DFT results

Compound, Symmetry, Case, Method, Theoretical widest gap in the density of states around E_F [eV], Theoretical energy gap between occupied and unoccupied states [eV]
Rb4In2S5, P-1, "N substituting for S (site 3 of 5), 10% N", mTASK, 2.629, 2.629
Mg2ScVO6, "R3, no. 146", -, DFT-HSE06, 3.816, 3.816